* Ca2RhAl3 (space group P63/mmc), neutral vacancy on the Ca sublattice, supercell of 36 atoms: r2SCAN meta-GGA mean radial displacement of the defect's first coordination shell (positive outward) -0.025 Å, max. displacement of host atoms 0.202 Å
* CoC6N6H8O2 (space group C2/m), neutral N vacancy (next to 1 C), 46-atom cell: r2SCAN+rVV10 mean radial displacement of the defect's first coordination shell (positive outward) -1.067 Å, max. displacement of host atoms 1.214 Å
* Bi3PS3 (space group P21/m), neutral Bi vacancy (next to 3 P and 3 S), 28-atom cell: r2SCAN meta-GGA mean radial displacement of the defect's first coordination shell (positive outward) 0.079 Å, max. displacement of host atoms 0.957 Å
* HfSnSSe3 (space group P3m1), neutral S antisite on the Se site (site 1 of 6), supercell of 36 atoms: r2SCAN+D3(BJ) mean radial displacement of the defect's first coordination shell (positive outward) -0.035 Å, max. displacement of host atoms 0.036 Å
* ordered Sn0.25Si0.25Ge0.5 (space group P3m1), neutral Ge antisite on the Si site (next to 1 Ge and 3 Sn), supercell of 32 atoms: DFT (PBEsol) mean radial displacement of the defect's first coordination shell (positive outward) 0.033 Å, max. displacement of host atoms 0.043 Å
* TiTaGe (space group P31m), neutral Ta vacancy, 27-atom cell: r2SCAN meta-GGA mean radial displacement of the defect's first coordination shell (positive outward) -0.043 Å, max. displacement of host atoms 0.110 Å
* TiPt2Ga (space group Pmmn), neutral Ti antisite on the Pt site, supercell of 32 atoms: r2SCAN meta-GGA mean radial displacement of the defect's first coordination shell (positive outward) 0.013 Å, max. displacement of host atoms 0.166 Å
* Li2HgHF6 (space group C2/m), neutral vacancy on the Li sublattice, supercell of 30 atoms: r2SCAN meta-GGA mean radial displacement of the defect's first coordination shell (positive outward) 0.100 Å, max. displacement of host atoms 0.133 Å
* CdHgZn5Te7 (space group R3m), neutral vacancy on the Zn sublattice (site 5 of 5), supercell of 42 atoms: r2SCAN meta-GGA mean radial displacement of the defect's first coordination shell (positive outward) -0.127 Å, max. displacement of host atoms 0.301 Å
* MnRhCoZn (space group F-43m), neutral Co-on-Zn antisite, 32-atom cell: r2SCAN meta-GGA mean radial displacement of the defect's first coordination shell (positive outward) -0.061 Å, max. displacement of host atoms 0.085 Å
* ordered WSe0.5Te1.5 (space group P-6m2), neutral vacancy on the Se sublattice, supercell of 48 atoms: r2SCAN+rVV10 mean radial displacement of the defect's first coordination shell (positive outward) -0.040 Å, max. displacement of host atoms 0.041 Å
* NbW4S8Se2 (space group Cm), neutral W-on-Se antisite (site 1 of 2), 30-atom cell: r2SCAN+rVV10 mean radial displacement of the defect's first coordination shell (positive outward) -0.050 Å, max. displacement of host atoms 0.084 Å
* Ta2W3Mo2 (space group C2/m), neutral Ta antisite on the W site (14-fold site), supercell of 28 atoms: r2SCAN meta-GGA mean radial displacement of the defect's first coordination shell (positive outward) 0.010 Å, max. displacement of host atoms 0.032 Å
* Mo2CrMn3 (space group R-3m), neutral Mo antisite on the Mn site, supercell of 24 atoms: r2SCAN meta-GGA mean radial displacement of the defect's first coordination shell (positive outward) 0.065 Å, max. displacement of host atoms 0.077 Å
* YbNiC2 (space group Amm2), neutral vacancy on the C sublattice, supercell of 32 atoms: DFT (PBEsol) mean radial displacement of the defect's first coordination shell (positive outward) 0.082 Å, max. displacement of host atoms 0.181 Å
* LaMn2Al2C (space group P4/mmm), neutral C antisite on the Al site, supercell of 24 atoms: r2SCAN meta-GGA mean radial displacement of the defect's first coordination shell (positive outward) -0.130 Å, max. displacement of host atoms 0.164 Å
* ScMnFe4 (space group F-43m), neutral vacancy on the Mn sublattice, supercell of 24 atoms: r2SCAN meta-GGA mean radial displacement of the defect's first coordination shell (positive outward) 0.073 Å, max. displacement of host atoms 0.105 Å
* MnCo7 (space group P4/mmm), neutral vacancy on the Co sublattice (site 4 of 4), supercell of 32 atoms: DFT (PBEsol) mean radial displacement of the defect's first coordination shell (positive outward) -0.022 Å, max. displacement of host atoms 0.035 Å
* NbMoN2 (space group P-6m2), neutral Nb vacancy, 36-atom cell: r2SCAN meta-GGA mean radial displacement of the defect's first coordination shell (positive outward) 0.086 Å, max. displacement of host atoms 0.103 Å
* W3B2 (space group P4/mbm), neutral vacancy on the W sublattice (6-fold site), supercell of 30 atoms: r2SCAN meta-GGA mean radial displacement of the defect's first coordination shell (positive outward) -0.047 Å, max. displacement of host atoms 0.081 Å
* Y4Zn3Ga (space group R-3m), neutral vacancy on the Y sublattice (next to 3 Ga and 5 Zn), supercell of 32 atoms: r2SCAN meta-GGA mean radial displacement of the defect's first coordination shell (positive outward) 0.030 Å, max. displacement of host atoms 0.198 Å
* Pb4SnZnTe6 (space group P1), neutral vacancy on the Pb sublattice (site 3 of 4), supercell of 36 atoms: DFT (PBEsol) mean radial displacement of the defect's first coordination shell (positive outward) -0.023 Å, max. displacement of host atoms 0.863 Å
* MnNi14As (space group P4/mmm), neutral vacancy on the Ni sublattice (site 1 of 5), supercell of 32 atoms: r2SCAN meta-GGA mean radial displacement of the defect's first coordination shell (positive outward) -0.038 Å, max. displacement of host atoms 0.059 Å
* InGaAlP3 (space group Cc), neutral P antisite on the Al site, supercell of 36 atoms: r2SCAN meta-GGA mean radial displacement of the defect's first coordination shell (positive outward) 0.040 Å, max. displacement of host atoms 0.223 Å
* TiCu2Al (space group P4mm), neutral vacancy on the Ti sublattice (site 1 of 3), supercell of 48 atoms: r2SCAN meta-GGA mean radial displacement of the defect's first coordination shell (positive outward) -0.090 Å, max. displacement of host atoms 0.232 Å
* Mg3PdGa2Al3 (space group P31m), neutral vacancy on the Al sublattice, supercell of 27 atoms: r2SCAN meta-GGA mean radial displacement of the defect's first coordination shell (positive outward) -0.023 Å, max. displacement of host atoms 0.080 Å
* Pt2AgSe4 (space group P2/m), neutral vacancy on the Ag sublattice, supercell of 28 atoms: r2SCAN meta-GGA mean radial displacement of the defect's first coordination shell (positive outward) -0.029 Å, max. displacement of host atoms 0.164 Å
* Hf2Sn3S4Se6 (space group P3m1), neutral vacancy on the Hf sublattice (next to 6 S), supercell of 45 atoms: r2SCAN+D3(BJ) mean radial displacement of the defect's first coordination shell (positive outward) 0.329 Å, max. displacement of host atoms 0.970 Å
* MgTa3Fe8 (space group P3m1), neutral vacancy on the Fe sublattice (site 2 of 4), supercell of 36 atoms: r2SCAN meta-GGA (remark: doubtful: a label or description may not fit the structure that was computed) mean radial displacement of the defect's first coordination shell (positive outward) -0.095 Å
* Hf4SnSe10 (space group C2/m), neutral Se vacancy (site 3 of 5), 30-atom cell: r2SCAN+D3(BJ) mean radial displacement of the defect's first coordination shell (positive outward) 0.291 Å, max. displacement of host atoms 0.368 Å
* Zr3C2S (space group P63/mmc), neutral vacancy on the C sublattice, supercell of 48 atoms: r2SCAN meta-GGA mean radial displacement of the defect's first coordination shell (positive outward) 0.082 Å, max. displacement of host atoms 0.086 Å
* Cs2MgI4 (space group I4/mmm), neutral vacancy on the Mg sublattice, supercell of 35 atoms: r2SCAN meta-GGA mean radial displacement of the defect's first coordination shell (positive outward) 0.079 Å, max. displacement of host atoms 0.207 Å